Calculated properties

formula	system	theory	remark	min E<sub>seg</sub> vs. substitutional solute in bulk Rh (E<sub>seg</sub> < 0: segregation favored) [eV]
Zr solute at the Σ5(210)[001] STGB in fcc Rh	solute coverage of one atom per 0.81 nm²	r²SCAN	this method missed its lab check	-0.63